Rh [Fm-3m], step along [1-12] on the (110) surface, unreconstructed, one layer high
functional: LDA on rescaled PBEsol geometries
remark: the same calculation in r2SCAN+rVV10 missed its lab check; not converged with the slab's thickness or the k-mesh; sensitive to numerical error, as the lowest step costs so little
ratio of this step's formation energy per unit length to that of the step along [1-10]: 247.55

m-HfO2, Sn replacing Hf paired with interstitial Li, μ_tot(q = 0) = 1 μB, μ_tot(q = -1) = 0 μB, q = 0 in a metastable atomic configuration
functional: HSE06 hybrid DFT
remark: one charge is never the lowest (negative U); the host also self-traps holes; such barriers missed their lab check, and real ones can be far lower
height of the crossing point above the initial-state minimum in the configuration coordinate diagram, hole capture at q = -1: 2.10 eV
non-radiative hole-capture barrier by Marcus theory, starting from charge state -1: 1.79 eV